First-principles data

otherwise clean GaN(101̄0), one In in the nearest like top site (not bonded to the site), reaction CH3* + H* → CH4(g) (recombinative desorption) at two bonded surface atoms (Ga-CH3 and N-H), 1.32 nm² supercell / r2SCAN+rVV10 (remark: not checked against measurements) / reaction energy to the separated products 1.65 eV / reaction energy, final state = products on the surface before desorption 1.38 eV / energy needed to release the adsorbed product into the gas phase 0.26 eV
wurtzite GaN (space group P63mc), P on N's site next to interstitial F, net spin 0 μB at charge +3 and 1 μB at charge +2, in a metastable form at charge +2 / DD-r2SCAN (remark: it has rearranged away from the named sites; one charge is never the lowest (negative U); such values missed their lab check) / vertical photoionisation energy for electron release from charge state +2 2.31 eV / vertical emission energy for radiative capture of a hole by the defect in charge state +2 1.38 eV
aqueous [TiF(OH)₃(H₂O)₂]⁻ ion, distorted octahedral, S = 1/2 / B3LYP-D4/C-PCM with no outer waters / O-H bond distance (most positive H) 0.970 Å / vibrational zero-point energy 227.0 kJ/mol / CN_Ti 6
Zn-on-Al substitutional defect near the amorphous Al₂O₃/amorphous InGa₃Zn₂O₈ heterointerface, 1.5 Å deep in the a-Al₂O₃ layer measured from interface 1, bonded to 4 O / TASK (remark: one site in one model; shallow levels aren't counted) / charge state stable throughout the band gap of amorphous InGa₃Zn₂O₈ -1 e
(1̄11)-oriented monoclinic HfO₂ after surface hydroxylation (2.3 × 10¹⁴ terminal and 2.3 × 10¹⁴ bridging OH groups/cm²), C atom (in C8H18HfO2; bonded to 3 H and C; one of 6 alike) of the adsorbed product of the step O-H* + O-Hf(OtBu)3* → (O)2Hf(OtBu)2* + tBuOH (earlier: Hf(OtBu)4 binds at O-H and loses OtBu as tBuOH), θ = 0.76 nm⁻² / PBEsol ΔSCF on r2SCAN+rVV10 geometries (remark: its lab check passed, but had no case like this; the product may have lower forms) / E_B(C 1s) (adsorbate-free surface E_vac = 0, calibrated to one experimental line) 289.62 eV
cubic Y₂O₃, N_O-Al_Y pair, charge -1, C1 symmetry, atom: the defect's Al, with 3 O and 1 N as neighbours / r²SCAN / highest single-atom vibrational wavenumber with all other atoms frozen 424 1/cm / single-atom vibrational frequency along the axis of intermediate stiffness with all other atoms frozen 393 1/cm / lowest vibrational wavenumber from the single-atom partial Hessian (all other atoms frozen) 369 1/cm
reaction H2O2* → 2 OH* on Ir(111) precovered with 1.9 (MeCp) per nm², supercell area of 1.61 nm² / optB88-vdW//rev-vdW-DF2 (remark: the same calculation in rev-vdW-DF2 missed its lab check on clean surfaces' barriers; no saddle was found on the path) / energy barrier of the proposed pathway from the adsorbed reactant 0.00 eV / maximum energy along the proposed path relative to the separately adsorbed products 2.55 eV
Si₂₂C₂₂O₃₃H₆₆ supercell representing low-k OSG (SiCOH) with one terminal methyl per Si, reaction Si-CH3 + H2S → Si-SH + CH4 of one molecule with one Si-CH3 bond, attack on Si bonded to 3 O and 1 C, cleaving one 1.84 Å bond to C that carries 3 H and 1 Si, at 111°, 111° and 112° to that bond, site chosen for low TS energy / rev-vdW-DF2 on r2SCAN+rVV10 geometries (remark: not checked against measurements; the glass is a bond-switching model) / energy of the unreacted molecule adjacent to the bond vs. the isolated molecule and guest-free glass -0.45 eV
reaction Rh(EtCp)(cod)* → Rh(EtCp)* + cod* on Rh(211) precovered with 1.1 (EtCp) per nm², 1.78 nm² cell, cod: 1,5-cyclooctadiene / optB88-vdW//rev-vdW-DF2 (remark: the same calculation in rev-vdW-DF2 missed its lab check on clean surfaces' barriers; DFT didn't follow the whole path) / transition-state energy relative to the gas-phase reactant -2.47 eV
a-InZnO (In:Zn = 1:3), O atom (bonded to 1 In and 3 Zn; to 1 In and 4 Zn without the defect; 3.05 Å from the defect) at an O vacancy holding one H (charge +1; as H on metal; the missing O was bonded to 1 In and 3 Zn; nearest metals In at 1.8 Å, Zn at 2.1 Å, Zn at 2.2 Å, Zn at 2.2 Å and In at 3.3 Å) / r²SCAN (remark: not checked against measurements; a learned potential made the glass; without the cell's charged background, about 0.2 eV higher per unit of positive charge; with the core hole its sign may differ) / initial-state chemical shift of the O 1s binding energy from its mean in the defect-free film 0.02 eV / initial-state chemical shift of the O 1s XPS binding energy from the same atom's defect-free value -0.13 eV
RuAl (space group Pm-3m), Rh migration by the vacancy mechanism, on Al's site, paired with a vacancy of Al / PBEsol on r2SCAN geometries (remark: not checked against measurements; a lower, disordered structure isn't counted; the vacancy wasn't relaxed in its final electronic state; in the lowest pair an atom of Ru has filled the Al vacancy and left its own site empty) / E_b(solute–vacancy), with E_b > 0 for attraction 0.83 eV
amorphous In-Ga-Zn oxide (In:Ga:Zn = 4:2:3), O atom (bonded to 3 In and 1 Zn; 3.58 Å from the defect) at an O vacancy (charge 0; the missing O was bonded to 1 In, 1 Ga and 2 Zn; nearest metals Ga at 1.5 Å, Zn at 1.7 Å, Zn at 2.1 Å, In at 2.4 Å and Zn at 3.4 Å) / HSE06 on r2SCAN geometries (remark: such values missed their lab check; a learned potential made the glass) / ¹⁷O quadrupolar coupling constant C_Q -2.35 MHz
MFM capacitor at V = 0 (film: Pca21 Hf₀.₅Zr₀.₅O₂ (001), both electrodes: W (110)), thickness: 8 cation planes, alloy: ordered, electrodes: bcc W strained to the film, model: abrupt, single-domain, P reference: cubic fluorite, top interface: 1/2 added O per outermost cation / LDA on r2SCAN+rVV10 geometries (remark: not checked against measurements; such voltages were far off in lab checks, mostly with the wrong sign) / (φ_n^top − φ_n^bottom)/e at zero displacement field -0.19 V
Cu (space group Fm-3m), cleavage through a sheet of La on Cu sites in the (100) plane, 3.92 La per nm² or 1 per 4 primitive cells of the plane, neutral cell, cut between atomic planes 1.79 Å apart / RPBE on rescaled r2SCAN geometries (remark: not checked against measurements) / change in work of separation per La solute atom vs. the undoped crystal, without surface relaxation -1.10 eV / maximum traction under rigid separation (estimated at the r2SCAN peak-traction opening) 12.6 GPa / relative change in cohesive strength vs. the pure crystal (estimated at the r2SCAN peak-stress separation) -30.7 %
a-GaZnO (Ga:Zn = 2:1), O atom (neighbours Ga at 1.85 Å (which has 5 O), Zn at 1.89 Å (4 O), Ga at 1.97 Å (4 O); 2.52 Å from the defect) at an O vacancy holding one H (charge +1; as H on metal; the missing O was bonded to 2 Ga and 1 Zn; nearest metals Ga at 1.6 Å, Zn at 1.9 Å, Ga at 2.1 Å, Zn at 3.4 Å and Zn at 3.7 Å) / HSE06 on r2SCAN geometries (remark: such values missed their lab check; a learned potential made the glass) / ¹⁷O quadrupolar coupling constant C_Q 5.06 MHz / quadrupole asymmetry parameter η 0.57
h-BN, V_N-Si_B pair, at the measured lattice, charge -1, spin 1/2, about C2 symmetry, nucleus: B with 3 N at 1.45 to 1.48 Å, 3.58 Å from the atom with the most spin / HSE06 (remark: in a test radical the isotropic part was over 25% off the all-electron value) / boron-11 hyperfine tensor eigenvalue closest to zero 0.52 MHz / principal ¹¹B hyperfine coupling constant with the second-largest absolute value -0.96 MHz / largest-magnitude principal value of the ¹¹B hyperfine tensor 3.29 MHz / core-polarization correction to the ¹¹B Fermi-contact hyperfine coupling -2.06 MHz